transfer of one hydrogen atom from CH3CH2I* to the surface, leaving CH2CH2I*, on Mo(110) initially covered with 2.3 Cp rings/nm², 1.75 nm² cell / harmonic transition-state theory on optB88-vdW//rev-vdW-DF2 (remark: the same calculation in rev-vdW-DF2 missed its lab check on clean surfaces' barriers; an adsorbed state may be short-lived; the saddle is mainly another motion than the bond's breaking; further bonds break past the saddle) / log10 of the site-normalized backward rate constant in s⁻¹ at unit coverages, 300 °C 13.1